At the r2SCAN level, the (130) surface of YTa2N4 (space group Cmcm) shows a work function φ of 2.41 eV.

At the r2SCAN+rVV10 level, SrPtIn6 (space group P4/mmm) shows a mean atomic volume of 25.4 Å³ per atom.

At the r2SCAN level, a dilute Zn solute in CsCl-type RuSi (space group Pm-3m) shows a solution energy of Zn of -1.18 eV, a ΔH_sol(Zn) at saturation of -0.50 eV and a Zn solute misfit volume ΔV of 0.3 Å3.

At the rVV10 level, Ge2Te (space group Cmcm) shows an average surface energy of the equilibrium crystal shape of 0.42 J m⁻², a dominant facet family's share of the equilibrium crystal shape (ECS) area of 47 %, a degree of flatness of the equilibrium particle shape of 1.98, an elongation of the equilibrium morphology of 1.12, an equilibrium crystal shape (ECS) sphericity Ψ of 0.85 and a formation energy ΔE_f for a 5 nm crystallite of 0.117 eV per atom.

At the r2SCAN, against HSE06's band edges level, phosphorus on the sulfur site in HgMg3S4 (space group P-43m) shows a classical capture barrier of 0.64 eV and an acceptor-related emission peak energy of 1.10 eV.

At the r2SCAN+U level, ZnNiMnO4 (space group Imma) shows a shear modulus of 72.3 GPa and an E of 192 GPa.

According to r2SCAN, HfBeTe (space group Cmcm) has a net magnetic moment μ of 0.00 Bohr magnetons per atom.

At the r2SCAN level, the (110) surface of Ir7In (space group Fm-3m) shows a work function φ of 4.76 eV.

At the r2SCAN level, a (210)-oriented V2Nb surface (space group Fd-3m) shows a work function φ of 3.75 eV.

At the r2SCAN+U level, V4Zn2O9 (space group P-1) shows an enthalpy of formation of -2.25 eV per atom.

According to r2SCAN, with faces that a learned potential relaxed and DFT didn't, GeSi2O6 (space group C2/c) (face: (1 1 0)) has an energy of formation of a 5 nm nanocrystal based on surface slabs optimised with an ML potential instead of DFT of -2.429 eV per atom.

At the DD-r2SCANH with spin-orbit coupling level, PbTi2O6 (space group C2/m) shows a difference between the lowest direct and fundamental band gaps (E_dir − E_g) in DD-r2SCANH of 0.27 eV.